DFT results

r²SCAN predicts that the Co–Al complex (Co_i–Al_Si) in diamond cubic silicon (Fd-3m) (lowest-energy configuration for each charge state) has a lowest principal elastic dipole moment at charge 0 (positive sign: defect expands the lattice) of 3.0 eV, a P_2 (q = 0), elastic dipole tensor eigenvalue with P_1 ≤ P_2 ≤ P_3 (positive for expansion) of 3.0 eV and a largest principal value of the elastic dipole tensor in charge state 0 (positive for lattice expansion) of 5.7 eV. DD-r2SCAN predicts that B on C's site next to a vacancy of C in 4H-SiC (P63mc) (in its lowest form at each charge) (remark: not checked against measurements) has a P_min (q = +1, E_F at VBM), lowest principal value of the elastic dipole tensor P_ij (P > 0 for expansion) of 4.3 eV, a P_2 (principal elastic dipole components ordered P_1 ≤ P_2 ≤ P_3, positive = expansive), q = +1, E_F = E_VBM of 5.6 eV and a highest principal component of the elastic dipole tensor, P_max (charge state +1, Fermi level at the valence band maximum, positive for expansion of the host) of 9.1 eV. HSE predicts that the N interstitial in bixbyite indium oxide (lowest-energy configuration for each charge state) (remark: not checked against measurements) has a P_min (q = +3, E_F at VBM), lowest principal value of the elastic dipole tensor P_ij (P > 0 for expansion) of 16.3 eV, a P_2 (principal elastic dipole components ordered P_1 ≤ P_2 ≤ P_3, positive = expansive), q = +3, E_F = E_VBM of 19.3 eV and a highest principal component of the elastic dipole tensor, P_max (charge state +3, Fermi level at the valence band maximum, positive for expansion of the host) of 21.4 eV. HSE predicts that the N interstitial in polar orthorhombic hafnium oxide (Pca21) (lowest-energy structure on the migration pathway) (remark: depends on the cell's size; a rival form or path lies close; not checked against measurements) has a P_min (q = -3, E_F at VBM), lowest principal value of the elastic dipole tensor P_ij (P > 0 for expansion) of 4.9 eV, a P_2 (principal elastic dipole components ordered P_1 ≤ P_2 ≤ P_3, positive = expansive), q = -3, E_F = E_VBM of 15.9 eV and a highest principal component of the elastic dipole tensor, P_max (charge state -3, Fermi level at the valence band maximum, positive for expansion of the host) of 26.5 eV. HSE predicts that the vacancy–F complex (v_O–F_O) in HZO (Pc) (atomically ordered alloy, global-minimum geometry for each charge state q) (remark: the supercell may bias an open shell's anisotropy; not checked against measurements) has a lowest principal elastic dipole moment at charge 0 (positive sign: defect expands the lattice) of -3.9 eV, a P_2 (q = 0), elastic dipole tensor eigenvalue with P_1 ≤ P_2 ≤ P_3 (positive for expansion) of 0.3 eV and a largest principal value of the elastic dipole tensor in charge state 0 (positive for lattice expansion) of 4.1 eV. DD-r2SCAN predicts that a B atom occupying a Ga lattice site in wurtzite gallium nitride (P63mc) (lowest-energy configuration for each charge state) (remark: not checked against measurements) has a lowest principal elastic dipole moment at charge 0 (positive sign: defect expands the lattice) of -17.0 eV, a P_2 (q = 0), elastic dipole tensor eigenvalue with P_1 ≤ P_2 ≤ P_3 (positive for expansion) of -17.0 eV and a largest principal value of the elastic dipole tensor in charge state 0 (positive for lattice expansion) of -16.6 eV. r²SCAN gives a vacancy of O next to a vacancy of O in alpha-Al2O3 (R-3c) (in its lowest form at each charge) (remark: the supercell may bias an open shell's anisotropy; not checked against measurements) a P_min (q = +1, E_F at VBM), lowest principal value of the elastic dipole tensor P_ij (P > 0 for expansion) of -5.3 eV, a P_2 (principal elastic dipole components ordered P_1 ≤ P_2 ≤ P_3, positive = expansive), q = +1, E_F = E_VBM of -1.9 eV and a highest principal component of the elastic dipole tensor, P_max (charge state +1, Fermi level at the valence band maximum, positive for expansion of the host) of 6.9 eV. DD-r2SCAN predicts that a Sr atom occupying an Al lattice site in wurtzite aluminum nitride (lowest-energy configuration for each charge state) (remark: not checked against measurements) has a lowest principal elastic dipole moment at charge 0 (positive sign: defect expands the lattice) of 19.3 eV, a P_2 (q = 0), elastic dipole tensor eigenvalue with P_1 ≤ P_2 ≤ P_3 (positive for expansion) of 22.5 eV and a largest principal value of the elastic dipole tensor in charge state 0 (positive for lattice expansion) of 25.3 eV. HSE gives interstitial F next to interstitial H in alpha-quartz SiO2 (P3221) (in its lowest form at each charge) (remark: not checked against measurements) a lowest principal elastic dipole moment at charge 0 (positive sign: defect expands the lattice) of 1.4 eV, a P_2 (q = 0), elastic dipole tensor eigenvalue with P_1 ≤ P_2 ≤ P_3 (positive for expansion) of 7.7 eV and a largest principal value of the elastic dipole tensor in charge state 0 (positive for lattice expansion) of 9.6 eV. DD-r2SCAN gives a Sc atom occupying a Si lattice site in β-silicon nitride (P63/m) (lowest-energy configuration for each charge state) (remark: the supercell may bias an open shell's anisotropy; not checked against measurements) a lowest principal elastic dipole moment at charge 0 (positive sign: defect expands the lattice) of 15.8 eV, a P_2 (q = 0), elastic dipole tensor eigenvalue with P_1 ≤ P_2 ≤ P_3 (positive for expansion) of 20.4 eV and a largest principal value of the elastic dipole tensor in charge state 0 (positive for lattice expansion) of 25.3 eV. RPBE gives a Ru atom occupying an Al lattice site in L12 scandium trialuminide (Pm-3m) (remark: not checked against measurements) an algebraically smallest eigenvalue of P_ij, the elastic dipole tensor (positive if the crystal expands) of -2.0 eV, a median of the three elastic dipole tensor eigenvalues (positive when the crystal tends to expand) of -1.2 eV and a highest principal component of the elastic dipole tensor, P_max (positive for expansion of the host) of -1.2 eV. HSE predicts that interstitial Fe in C (Fd-3m) (in the lowest form on its migration path) (remark: a rival form or path lies close; the same calculation in r2SCAN missed its lab check) has a lowest principal elastic dipole moment at charge 0 (positive sign: defect expands the lattice) of 19.7 eV, a P_2 (q = 0), elastic dipole tensor eigenvalue with P_1 ≤ P_2 ≤ P_3 (positive for expansion) of 39.3 eV and a largest principal value of the elastic dipole tensor in charge state 0 (positive for lattice expansion) of 73.7 eV. GGA-PBEsol predicts that interstitial Ge in anatase TiO2 (I41/amd) (in the lowest form on its migration path) (remark: not checked against measurements) has a P_min (q = +4, E_F at VBM), lowest principal value of the elastic dipole tensor P_ij (P > 0 for expansion) of 16.9 eV, a P_2 (principal elastic dipole components ordered P_1 ≤ P_2 ≤ P_3, positive = expansive), q = +4, E_F = E_VBM of 22.7 eV and a highest principal component of the elastic dipole tensor, P_max (charge state +4, Fermi level at the valence band maximum, positive for expansion of the host) of 25.8 eV. HSE gives the N–N complex (N_O–N_O) in rutile tin dioxide (P42/mnm) (lowest-energy configuration for each charge state) (remark: the supercell may bias an open shell's anisotropy; not checked against measurements) a lowest principal elastic dipole moment at charge 0 (positive sign: defect expands the lattice) of 4.8 eV, a P_2 (q = 0), elastic dipole tensor eigenvalue with P_1 ≤ P_2 ≤ P_3 (positive for expansion) of 8.2 eV and a largest principal value of the elastic dipole tensor in charge state 0 (positive for lattice expansion) of 10.3 eV. HSE gives a Ca atom occupying a Ga lattice site in β-gallium oxide (C2/m) (lowest-energy configuration for each charge state) (remark: the supercell may bias an open shell's anisotropy; not checked against measurements) a lowest principal elastic dipole moment at charge 0 (positive sign: defect expands the lattice) of 12.1 eV, a P_2 (q = 0), elastic dipole tensor eigenvalue with P_1 ≤ P_2 ≤ P_3 (positive for expansion) of 15.8 eV and a largest principal value of the elastic dipole tensor in charge state 0 (positive for lattice expansion) of 17.9 eV. HSE gives the H interstitial in cubic boron nitride (lowest-energy structure on the migration pathway) (remark: not checked against measurements) a P_min (q = -1, E_F at VBM), lowest principal value of the elastic dipole tensor P_ij (P > 0 for expansion) of 10.4 eV, a P_2 (principal elastic dipole components ordered P_1 ≤ P_2 ≤ P_3, positive = expansive), q = -1, E_F = E_VBM of 10.4 eV and a highest principal component of the elastic dipole tensor, P_max (charge state -1, Fermi level at the valence band maximum, positive for expansion of the host) of 13.7 eV. r²SCAN gives the vacancy–Si complex (v_O–Si_La) in hexagonal lanthanum oxide (lowest-energy configuration for each charge state) (remark: not checked against measurements) a P_min (q = +1, E_F at VBM), lowest principal value of the elastic dipole tensor P_ij (P > 0 for expansion) of -10.7 eV, a P_2 (principal elastic dipole components ordered P_1 ≤ P_2 ≤ P_3, positive = expansive), q = +1, E_F = E_VBM of -9.2 eV and a highest principal component of the elastic dipole tensor, P_max (charge state +1, Fermi level at the valence band maximum, positive for expansion of the host) of 4.7 eV. DD-r2SCAN gives the H–Mg complex (H_i–Mg_Ga) in zinc-blende gallium phosphide (F-43m) (lowest-energy configuration for each charge state) (remark: the pair may not be bound; not checked against measurements) a P_min (q = -2, E_F at VBM), lowest principal value of the elastic dipole tensor P_ij (P > 0 for expansion) of 2.9 eV, a P_2 (principal elastic dipole components ordered P_1 ≤ P_2 ≤ P_3, positive = expansive), q = -2, E_F = E_VBM of 6.4 eV and a highest principal component of the elastic dipole tensor, P_max (charge state -2, Fermi level at the valence band maximum, positive for expansion of the host) of 7.4 eV. HSE predicts that the Sn interstitial in m-zirconia (lowest-energy structure on the migration pathway) (remark: a rival form or path lies close; not checked against measurements) has a lowest principal elastic dipole moment at charge 0 (positive sign: defect expands the lattice) of 11.8 eV, a P_2 (q = 0), elastic dipole tensor eigenvalue with P_1 ≤ P_2 ≤ P_3 (positive for expansion) of 28.0 eV and a largest principal value of the elastic dipole tensor in charge state 0 (positive for lattice expansion) of 31.4 eV. DD-r2SCAN gives the H–Li complex (H_i–Li_Zn) in wurtzite zinc oxide (P63mc) (lowest-energy configuration for each charge state) (remark: not checked against measurements) a lowest principal elastic dipole moment at charge 0 (positive sign: defect expands the lattice) of 1.5 eV, a P_2 (q = 0), elastic dipole tensor eigenvalue with P_1 ≤ P_2 ≤ P_3 (positive for expansion) of 1.5 eV and a largest principal value of the elastic dipole tensor in charge state 0 (positive for lattice expansion) of 2.3 eV. HSE predicts that the vacancy–Sn complex (v_In–Sn_In) in IGZO (P2/m) (cation-ordered structure, lowest-energy configuration for each charge state) (remark: the supercell may bias an open shell's anisotropy; not checked against measurements) has a P_min (q = -1, E_F at VBM), lowest principal value of the elastic dipole tensor P_ij (P > 0 for expansion) of -3.9 eV, a P_2 (principal elastic dipole components ordered P_1 ≤ P_2 ≤ P_3, positive = expansive), q = -1, E_F = E_VBM of -1.3 eV and a highest principal component of the elastic dipole tensor, P_max (charge state -1, Fermi level at the valence band maximum, positive for expansion of the host) of 2.2 eV.